DFT results

r²SCAN gives hcp Ni in P63/mmc (at 4.5 GPa) a net magnetic moment μ of 0.69 μB/atom. As measured, Ni (fcc, Fm-3m) at ambient pressure has a saturation moment per atom of 0.604 μB (0 K).
r²SCAN gives Ti2Ag intermetallic in No. 194 a net magnetic moment μ of 0.82 μB/atom.
GGA-PBE gives FeBaCO2 in No. 123 a net magnetic moment μ of 0.34 μB/atom.
GGA-PBEsol gives titanium niobium oxide (TiNbO4) in No. 119 a net magnetic moment μ of 0.09 μB/atom.
WC predicts that lithium vanadium fluoride (LiVF3) in No. 148 (-1.5% isotropic strain within the (0001) plane) has a net magnetic moment μ of 0.00 μB/atom.
GGA-PBEsol predicts that manganese tungsten boride (MnWB2) in No. 38 has a net magnetic moment μ of 0.46 μB/atom.
GGA-PBE predicts that CdNi3O4 in C2/m (+2.25% shear strain between [100] and [001]) has a net magnetic moment μ of 0.00 μB/atom.
GGA-PBEsol predicts that zirconium vanadium ruthenium silicide (Zr2VRu3Si3) in No. 38 (under biaxial strain of +2% in the (001) plane, other dimensions fixed) has a net magnetic moment μ of 0.15 μB/atom.
GGA-PBE predicts that zirconium iron boride (Zr2FeB2) in No. 127 has a net magnetic moment μ of 0.06 μB/atom.
LDA predicts that hafnium cobalt nickel silicide (Hf2CoNiSi2) in No. 160 (+1% [0001] uniaxial strain, lateral dimensions fixed) has a net magnetic moment μ of 0.00 μB/atom.
GGA-PBEsol gives barium ruthenium tin oxide (Ba2RuSnO6) in No. 123 (+1% isotropic strain within the (001) plane) (remark: doubtful) a net magnetic moment μ of 0.15 μB/atom.
LDA gives MnFePdNi intermetallic in No. 65 (under an applied pressure of 1.5 GPa) a net magnetic moment μ of 0.83 μB/atom.
r²SCAN gives SrVO3 in Pm-3m (on the lattice of SrMoO3) a net magnetic moment μ of 0.20 μB/atom.
WC gives cubic SrRuO3 in Pm-3m (remark: doubtful) a net magnetic moment μ of 0.29 μB/atom. In the lab, SrRuO3 (orthorhombic perovskite, Pnma) shows a saturation moment per atom of 0.28 μB.
PBE+U predicts that VSeO4 in No. 14 has a net magnetic moment μ of 0.17 μB/atom.
GGA-PBEsol predicts that spinel Cr2HgS4 (uniaxial strain ∥ [001]: +0.5%) has a net magnetic moment μ of 0.85 μB/atom. Experimentally, unstrained Cr2HgS4 (spinel, Fd-3m) has a saturation moment per atom of 0.764 μB.